Simulation summary

Crystal; System; Method; Remark; Result
(Mg, Hf)-codoped w-GaN with Mg on 8.33% and Hf on 8.33% of cation sites; stress-free, one quasi-random Ga40Mg4Hf4N48 cell, single domain; r²SCAN; not checked against measurements; "piezoelectric stress constant e33 1.17 C/m2; piezoelectric stress constant e31 -0.46 C/m2; piezoelectric stress constant e15 -0.27 C/m2; e31,f -0.84 C/m2"
polar orthorhombic (Pca21) Hf0.5Zr0.5O2 with Gd on 6.25% of the cation sites and compensating vacancies on 1.56% of the O sites; (001) film at +3% biaxial strain, one quasi-random Hf15Zr15Gd2O63 cell, single domain, axis 1 the long one and 3 along the polarization as counted from fluorite; r²SCAN+rVV10; not checked against measurements; "piezoelectric stress constant e33 -2.49 C/m2; piezoelectric stress constant e31 -3.90 C/m2; piezoelectric stress constant e32 -2.39 C/m2; piezoelectric stress constant e15 -0.74 C/m2; piezoelectric stress constant e24 0.28 C/m2"